## Cr3Si-type trimolybdenum silicide
DFT (PBEsol) results
density ρ: 9.131 g/cm³
⟨dNN⟩: 2.503 Å
unit-cell edge length a: 4.862 Å
⟨d⟩ from the Mo site to its 14 NNs: 2.825 Å
experimental value: density = 8.8 g/cm³ (cubic), a = 4.893 Å (Cr3Si type)

## Tl3Gd (Pm-3m)
DFT (PBE) results
density ρ: 11.52 g/cm³
⟨dNN⟩: 3.399 Å
unit-cell edge length a: 4.806 Å
⟨d⟩ from the Gd site to its 12 NNs: 3.399 Å
experimental value: a = 4.696 Å (AuCu3 type, X-ray diffraction)

## BiZrBaNaO6 (P4/nmm)
DFT (PBE) results
density ρ: 6.192 g/cm³
⟨dNN⟩: 2.256 Å
unit-cell edge length a: 5.945 Å
cell parameter along the c axis: 8.446 Å

## TaTiCSi (R3m)
DFT (PBE) results
density ρ: 8.184 g/cm³
⟨dNN⟩: 2.291 Å
unit-cell edge length a: 3.078 Å
cell parameter along the c axis: 19.95 Å
⟨d⟩ from the Ti site to its 3 NNs: 2.109 Å